Calculated properties

## SrLaNiO₄ in I4mm, #107
r2SCAN results
calculated band gap: 0.00 eV

## V₄Al₅ in I4/mmm, #139, (001) surface, 7.1 Å thick
r2SCAN results
mean density of states in a window of roughly ±0.2 eV centred on E_F: 0.696 states/eV per atom

## hafnon (HfSiO₄)
revTPSS results
directional harmonic mean hole mass ⟨1/m_h*⟩⁻¹: 2.313 m_e

## SrPd₄Si₄, (100) film, ~8 Å thick, indexed on the ordered crystal's axes, outermost Pd replaced by Cu
HSE12s+SOC results
calculated band gap: 0.00 eV

## Nb₅B₂As in Fmmm, #69, neutral B on the As site (BAs), vs. pure elements, 32 atoms/cell
r2SCAN results
energy of formation: 1.50 eV

## Ta₂CoAl₃ in P6₃/mmc, #194
r2SCAN results
lowest q = 0 optical phonon frequency ν_opt (minus sign if imaginary): 71.84 cm^-1

## Ag₂HgGeTe₄ in I-42m, #121, (100) surface, 6.3 Å thick
PBEsol results
specific surface energy: 0.39 J m-2

## CaPb₄S₅ in Immm, #71
LAK results
directional harmonic mean hole mass ⟨1/m_h*⟩⁻¹: 0.256 m_e

## Ag₃Cu₂ in P4mm, #99, substitutional Pd on the Cu site (PdCu) (site 4 of 4), 1/16 substitution
PET-OMAD-S (machine-learned potential) results
ΔE_sub: -0.44 eV

## Pb₃Sn₃SeTe₅ in P2/m, #10
PBEsol results
bulk modulus B_0: 47 GPa

## V4GaGe in P4/mmm, (110) surface, 8.9 Å film
PBEsol+DMFT results
maximum long-time d-shell magnetic moment in the paramagnetic phase: 1.091 μ_B
max. instantaneous d moment: 2.198 μ_B
QP mass enhancement: 1.881

## Hf₂ZrTiSe₈ in P3m1, #156, neutral Se vacancy (VSe) (site 1 of 8), 36-atom simulation cell
rVV10 results
mean density of states in a window of roughly ±0.4 eV centred on E_F: 0.412 states/eV per atom

## Ta₃MoC₂ in P3m1, #156, neutral Ta vacancy (VTa) (site 1 of 3), 24-atom simulation cell
AM05 results
mean density of states in a window of roughly ±0.4 eV centred on E_F: 0.427 states/eV per atom

## Zr2Ti2CrN5 in I4/mmm, (110) surface, 4.4 Å film
r2SCAN results
remark: doubtful
mean density of states in a window of roughly ±0.2 eV centred on E_F: 0.397 states/eV per atom

## Cd₃Zn₂SeTe₄ in Imm2, #44, (100) surface, 8.8 Å thick
HSE06 results
calculated band gap: 2.22 eV

## Mn₂CrGeN in I4/mcm, #140, (100) surface, 7.8 Å thick
PBEsol results
remark: doubtful
mean density of states in a window of roughly ±0.2 eV centred on E_F: 0.600 states/eV per atom
spin polarization near the Fermi level: -5.96 %
largest single-site spin moment (m_max): 2.598 μ_B

## Mg₂Hg₄S₂TeSe₃ in P1, #1
HSE06 results
theoretical density: 6.305 g/cm³
mean NN distance: 2.552 Å
unit cell dimension a: 7.429 Å
length of lattice vector b: 7.432 Å
lattice constant c: 7.433 Å
mean bond length at the Te site for 4-fold coordination: 2.786 Å

## BaCu₂Al in P6₃/mmc, #194, (10-10) surface, 3.7 Å thick
HSE06 results
calculated band gap: 0.00 eV

## Co₂Rh₃NiAl₆ in Immm, #71
HSE06 results
remark: doubtful: the cells may be in different spin or electronic states, so their differences needn't come from the stated change
alloy formation enthalpy from the Immm parent compounds Rh₅NiAl₆ and Co₅NiAl₆: 52.34 meV atom⁻¹

## Cs2PtH4 in P42/mnm, (100) surface, 12.2 Å film
HSE06 results
valence band maximum below the vacuum level: 4.87 eV

## Mn₃Co, (0001) film, approximately 8 Å thick, with Ru on the outermost Co sites
HSE06 results
mean density of states in a window of roughly ±0.2 eV centred on E_F: 0.549 states/eV per atom

## RbKGeF₆ in P3m1, #156
PBEsol results
average electron effective mass: 0.64 m_e

## PtZn2Al in P63/mmc, Ge substituting for Al, 1 in 8
AM05 results
remark: doubtful: it includes the strain energy of another functional's geometry
ΔE_sub: 0.70 eV

## ZrTi3N in Pm-3m, neutral Ti-on-Zr antisite, 35-atom cell
r2SCAN results
mean density of states in a window of roughly ±0.4 eV centred on E_F: 0.933 states/eV per atom